1. KMo<sub>2</sub>O<sub>6</sub> (P4/m, #83): r2SCAN+U calculated bandgap energy 0.0 eV
2. HgPbSe<sub>4</sub>Tl<sub>2</sub> (I222, #23): HSE calculated bandgap energy 0.3 eV
3. BaI<sub>4</sub>K<sub>2</sub> (Fd-3m, #227): r²SCAN calculated bandgap energy 4.5 eV
4. CaGeHSc (P-6m2, #187): GGA-PBE calculated bandgap energy 0.0 eV
5. Be<sub>3</sub>N<sub>3</sub>Sb (P-3, #147): HSE calculated bandgap energy 2.3 eV
6. scheelite-type F<sub>4</sub>LiTm: HSE (remark: 4f levels left out) calculated bandgap energy 10.5 eV
7. K4CrAgAs2 (Imm2): r²SCAN calculated bandgap energy 0.9 eV
8. B<sub>2</sub>CaCrO<sub>5</sub> (P-1, #2): r2SCAN+U+rVV10 calculated bandgap energy 2.5 eV
9. BrI<sub>2</sub>Rb<sub>3</sub> (Immm, #71): HSE calculated bandgap energy 4.9 eV
10. AgSbSe<sub>4</sub>Sn<sub>2</sub> (Cmmm, #65): HSEsol calculated bandgap energy 0.0 eV
11. defect chalcopyrite Ga<sub>2</sub>HgTe<sub>4</sub>: DD-r2SCANH with spin-orbit coupling calculated bandgap energy 1.3 eV
12. AlBe<sub>9</sub>C<sub>5</sub> (R-3m, #166): r²SCAN calculated bandgap energy 0.4 eV
13. Cs3PtH (Pm-3m): r2SCAN+rVV10 calculated bandgap energy 1.3 eV
14. BaS<sub>3</sub>V (C2/c, #15): r²SCAN calculated bandgap energy 0.5 eV
15. CdCl<sub>4</sub>I<sub>2</sub>Tc (P-1, #2): r2SCAN+rVV10 calculated bandgap energy 0.3 eV
16. BiBrO<sub>2</sub>Pd (I4mm, #107): HSE calculated bandgap energy 1.7 eV